Calculated properties

Calculations on the (1 0 0) surface plane of YSc$_2$ZrSb$_2$ (I4mm, #107) (4.2 Å slab) with HSE06 yield a mean density of states in a window of roughly ±0.2 eV centred on E$_F$ of 1.209 states/eV per atom.
With HISS+SOC, we obtain for a (001) film of Sc2GaSn3 (about 8 Å thick (on the ordered crystal's own axes), with Zn for the outermost Sn) (remark: doubtful) a mean density of states in a window of roughly ±0.2 eV centred on E$_F$ of 0.658 states/eV per atom.
With HSE03, we obtain for the (1 1 1) surface plane of ZrCd$_3$ (Pm$\bar{3}$m, #221) (12.5 Å slab) a mean density of states in a window of roughly ±0.2 eV centred on E$_F$ of 0.700 states/eV per atom.
Calculations on ScCuB (Cmcm, #63) with GAM yield a mean density of states in a window of roughly ±0.2 eV centred on E$_F$ of 0.439 states/eV per atom.
With rMS-RPBEl, we obtain for Mg$_4$ScRh$_5$ (P4/mmm, #123) (remark: doubtful) a mean density of states in a window of roughly ±0.2 eV centred on E$_F$ of 0.512 states/eV per atom.
Calculations on the (1 0 0) surface plane of ZrMo$_4$ (I4/m, #87) (7.2 Å slab) with r²SCAN yield a mean density of states in a window of roughly ±0.2 eV centred on E$_F$ of 0.825 states/eV per atom.
Calculations on the (1 1 0) surface plane of Ba$_2$SrMg (P4mm, #99) (9.0 Å slab) with LDA yield a mean density of states in a window of roughly ±0.2 eV centred on E$_F$ of 1.121 states/eV per atom.
With r²SCAN, we obtain for a thin film exposing the (100) face of Mg$_4$PdAl (t ≈ 10 Å, outermost Mg atoms replaced with Ag) (remark: doubtful) a mean density of states in a window of roughly ±0.2 eV centred on E$_F$ of 0.353 states/eV per atom.
Calculations on VMo (Pm$\bar{3}$m, #221) with LDA yield a mean density of states in a window of roughly ±0.2 eV centred on E$_F$ of 0.672 states/eV per atom and a ⟨v$_F$⟩ of 6.798 10⁵ m/s.
With r²SCAN, we obtain for the (1 0 0) surface plane of TaNb$_7$ (I4/mmm, #139) (6.9 Å slab) (remark: doubtful) a mean density of states in a window of roughly ±0.2 eV centred on E$_F$ of 1.188 states/eV per atom.
With r²SCAN, we obtain for the (11-20) surface of TaNiCu (P-6m2) (6.2 Å film) a mean density of states in a window of roughly ±0.2 eV centred on E$_F$ of 1.040 states/eV per atom.
Calculations on Ti$_2$GaN (P6$_3$/mmc, #194) with N12 yield a mean density of states in a window of roughly ±0.2 eV centred on E$_F$ of 0.445 states/eV per atom.